Simulation summary

harmonic transition-state theory on r²SCAN+rVV10//rev-vdW-DF2 predicts that the reaction chd* → cyclo[CH2CHCHCHCHCH]* + H* on Mo(110) precovered with 2.3 (Cp) per nm² (1.75 nm² cell, chd: 1,3-cyclohexadiene) (remark: the same calculation in rev-vdW-DF2 missed its lab check on clean surfaces' barriers; any barrier to entering the layer is left out; may be too fast, as any rise to the separated fragments isn't counted) has a log10 of the reactive sticking probability at 300 °C, assuming no blocking by the layer of 0.0. harmonic transition-state theory on RPBE//rev-vdW-DF2 gives the breakup of surface-bound RuCl₂(CO)₃ into adsorbed RuCl₂(CO)₂ and CO fragments on the (0001) face of ruthenium already carrying 7.9 NH per square nanometer (lateral cell area: 1.02 nm²) (remark: the barrier may be too high, as the path starts above the reactants' lowest state; the layer rearranges into a higher form than its reference, and a lower one may exist; may be too fast, as any rise to the separated fragments isn't counted) a log10 of the reactive sticking probability at 300 °C, assuming no blocking by the layer of -6.9.